First-principles data

Calculations on HF/trifluoroacetic acid at 130 °C and 10000 Pa with PBE-D3 (remark: the pressure is the additive's, beside 1,000 Pa of HF) yield a transition-state energy with the helper on nitride of -0.64 eV, an additive's share of the nitride etching rate of 1, an ETS (additive-assisted, on oxide) of 0.03 eV and a log₁₀ S (selectivity for nitride) of 7.88.